First-principles data

silicon monovacancy near the interface of SiO<sub>2</sub> with the (110) face of silicon, 2.9 Å into the Si from interface 1, at a site bonded to 4 Si | DFT-HSE06 (remark: one site in one model; this method missed its lab check) | Fermi-contact term A<sub>iso</sub> for Si-29, atom of highest spin density, q = +1: -127.5 MHz
a C vacancy near the interface of SiO2 on the polar faces of 4H-SiC, 0.6 Å into the 4H-SiC from interface 2, the C face, (000-1), of 4H-SiC against SiO2, at a site bonded to 4 Si | DFT-HSE06 (remark: one site in one model; this method missed its lab check) | Fermi-contact term A<sub>iso</sub> for Si-29, atom of highest spin density, q = -1: -384.3 MHz
Ge vacancy near the pseudomorphic Si<sub>0.75</sub>Ge<sub>0.25</sub>/Si(001) interface, 0.7 Å into the Si0.75Ge0.25 from interface 1, at a site bonded to 4 Si | DFT-HSE06 (remark: one site in one model; the defect moves or rebonds away from this site; this method missed its lab check) | Fermi-contact term A<sub>iso</sub> for Si-29, atom of highest spin density, q = -1: -388.8 MHz
an O vacancy near the interface of SiO2 on Si0.75Ge0.25(110) strained to Si, 4.7 Å into the amorphous SiO2 from interface 2, at a site bonded to 2 Si | DFT-HSE06 (remark: one site in one model; this method missed its lab check) | Fermi-contact term A<sub>iso</sub> for Si-29, atom of highest spin density, q = +1: -1076.8 MHz
an N vacancy near the interface of Si3N4 on Si(001), 2.1 Å into the amorphous Si3N4 from interface 1, at a site bonded to 3 Si | DFT-HSE06 (remark: one site in one model; this method missed its lab check) | Fermi-contact term A<sub>iso</sub> for Si-29, atom of highest spin density, q = 0: -792.7 MHz
an O vacancy near the interface of amorphous Al2O3 on amorphous SiO2, 3.1 Å into the amorphous SiO2 from interface 1, at a site bonded to 2 Si | DFT-HSE06 (remark: one site in one model; this method missed its lab check) | Fermi-contact term A<sub>iso</sub> for Si-29, atom of highest spin density, q = +1: -1251.1 MHz